Simulation summary

## MgWS4 (space group P2/c)
BLYP results
volume per atom: 21.9 Å³ per atom

## NaTlCdTe2 (space group C2/m)
PET-OMAD-S (machine-learned potential) results
volume per atom: 32.1 Å³ per atom

## Cd4HgSeTe4 (space group I-4m2)
SOGGA results
volume per atom: 32.6 Å³ per atom

## La3ZnIn2 intermetallic (space group P4/mmm), (001) biaxial strain, ε = +1.5%
PET-MAD-S 1.6 (machine-learned potential) results
volume per atom: 29.0 Å³ per atom

## ordered Mg0.5Cd0.5O (space group R-3m)
r²SCAN+D4 results
volume per atom: 11.1 Å³ per atom

## Pd2Ag2Ga intermetallic (space group Fmmm)
PBEsol results
volume per atom: 15.2 Å³ per atom

## ZnInAlSeS3 (space group P1)
PBEsol results
volume per atom: 22.9 Å³ per atom

## strontium ruthenium oxide SrRu2O6 (space group P-31m), (10-10) biaxial strain, ε = +1.6%
GAM results
volume per atom: 14.4 Å³ per atom